| compound | space group | theory | remark | ΔE_mix vs. R-3m MgCN2 and R-3m BaCN2 [meV per atom] |
|---|---|---|---|---|
| BaMg3C4N8 | R-3m, No. 166 | HSE06 | doubtful: the cell and its end members may not have kept one structure | 114.4 |